First-principles data

* Si, complex of a Pt substitutional and a Sn substitutional (Pt_Si–Sn_Si): HSE (remark: shallow levels aren't counted) max. stable charge state 2 e, most negative thermodynamically stable charge state -1 e
* sinoite (Si₂N₂O), oxygen divacancy (V_O–V_O): HSE (remark: v_O–v_O(+4) may not be converged; shallow levels aren't counted) max. stable charge state 4 e
* bixbyite Y₂O₃, complex of an Al substitutional on Y and an Al substitutional on Y (Al_Y–Al_Y): HSE (remark: the host may rearrange around Al_Y–Al_Y(+2); shallow levels aren't counted) max. stable charge state 2 e
* ZnO, complex of a S substitutional on O and a S substitutional on O (S_O–S_O): HSE (remark: shallow levels aren't counted) max. stable charge state 2 e, most negative thermodynamically stable charge state 0 e
* hafnon (HfSiO₄), complex of a F substitutional on O and an Y substitutional on Hf (F_O–Y_Hf): HSE (remark: shallow levels aren't counted) max. stable charge state 1 e
* alpha-quartz SiO₂, Si monovacancy (V_Si): HSE (remark: shallow levels aren't counted) max. stable charge state 0 e
* tetragonal GeO₂, N substitutional on O (N_O): HSE (remark: N_O(+5) can rearrange into a lower defect; N_O(+5) may not be converged; the host may rearrange around N_O(+5); shallow levels aren't counted) max. stable charge state 5 e
* 4H-SiC, complex of a C-on-Si antisite and a F interstitial (C_Si–Fᵢ): HSE (remark: the host may rearrange around C_Si–F_i(+1); C_Si–F_i can rearrange into a lower defect; shallow levels aren't counted) max. stable charge state 1 e
* GaN, complex of a Cd substitutional on Ga and a S substitutional on N (Cd_Ga–S_N): HSE (remark: shallow levels aren't counted) max. stable charge state 1 e, most negative thermodynamically stable charge state 0 e
* InGaZnO₄ (P2/m, No. 10), complex of a W substitutional on In and an In monovacancy (W_In–V_In), ordered alloy phase: HSE (remark: shallow levels aren't counted) max. stable charge state 2 e, most negative thermodynamically stable charge state -1 e
* rutile SnO2 (P42/mnm), F on O's site next to Zn on Sn's site: HSE (remark: shallow levels aren't counted) max. stable charge state 1 e, most negative thermodynamically stable charge state -1 e
* β-Si₃N₄ (P6₃/m, No. 176), complex of a B substitutional on Si and an O substitutional on N (B_Si–O_N): HSE (remark: shallow levels aren't counted) max. stable charge state 0 e, most negative thermodynamically stable charge state -2 e
* monoclinic ZrO₂, complex of a Ti substitutional on Zr and a Zr monovacancy (Ti_Zr–V_Zr): HSE (remark: the host may rearrange around Ti_Zr–v_Zr(0); Ti_Zr–v_Zr can rearrange into a lower defect; shallow levels aren't counted) max. stable charge state 0 e
* 2H-WS₂, complex of a Mo substitutional on W and a W monovacancy (Mo_W–V_W): HSE (remark: shallow levels aren't counted) max. stable charge state 0 e
* monoclinic HfO₂ (P2₁/c, No. 14), complex of a Nb substitutional on Hf and a H interstitial (Nb_Hf–Hᵢ): HSE (remark: shallow levels aren't counted) max. stable charge state 2 e, most negative thermodynamically stable charge state -2 e
* corundum (Al₂O₃), Cu interstitial (Cuᵢ): HSE (remark: shallow levels aren't counted) max. stable charge state 3 e